Calculated properties

We ran r2SCAN on a Pt3Rh(110) slab (I4/mmm, no. 139) and found that its work function is 5.19 eV.

We ran r2SCAN on the (001) surface of TlSr2YCu2O7 (P4/mmm) (remark: may be polar) and found that its surface energy is 1.12 J/m².